{"compound": "rhombohedral Ni2HfZrS6", "space_group": "R3m", "method": "r²SCAN+rVV10", "enthalpy of formation [eV/atom]": -1.23}
{"compound": "orthorhombic V3Tc2MnRu2", "space_group": "Fmmm", "method": "r²SCAN+rVV10", "volume [Å3/atom]": 13.3}
{"compound": "Sc2SbS5", "space_group": "C2/m", "method": "r²SCAN+rVV10", "ρ_calc [g/cm³]": 3.40, "energy above the convex hull of competing phases [meV per atom]": 56, "cohesive energy per atom [eV/atom]": 4.75}
{"compound": "HfFeP", "space_group": "Pnma", "system": "double counting: fixed, bands: r2scan, kelvin: 600", "method": "r²SCAN+DMFT at 600 K with a fixed double counting, paramagnetic", "paramagnetic DMFT band gap [eV]": 0.0, "maximum single-axis long-lived local moment of the paramagnetic phase from DMFT [μ_B]": 0.70, "highest DMFT-calculated instantaneous local moment along the quantization axis [μ_B]": 1.82}
{"compound": "Ti5Ge", "space_group": "C2/m", "method": "r2SCAN meta-GGA", "enthalpy of formation [eV/atom]": -0.25}
{"compound": "W2Ge", "space_group": "P21/m", "method": "r2SCAN meta-GGA", "ρ_calc [g/cm³]": 13.22, "energy above the convex hull of competing phases [meV per atom]": 96, "cohesive energy per atom [eV/atom]": 6.51, "DOS(E_F) [per eV per atom]": 0.30}
{"compound": "rhombohedral Na2Co(CO3)2", "space_group": "R-3", "method": "r²SCAN+U", "maximum magnetic moment on an individual atom [μ_B]": 2.64, "saturation magnetization [T]": 0.00, "FM stabilisation energy against the most favourable competing order [meV per magnetic atom]": -5}
{"compound": "monoclinic V2O3", "system": "gap: own, wavelength: 589, thickness: 500", "method": "r²SCAN+U with independent particles and r²SCAN+U's gap", "spread in the absorption edge across light polarizations [eV]": 0.27, "optical absorption coefficient α at 589 nm [per μm]": 13.29, "theoretical maximum solar cell efficiency for a film 500 nm thick [%]": 23.1, "IPA optical dielectric constant": 7.65}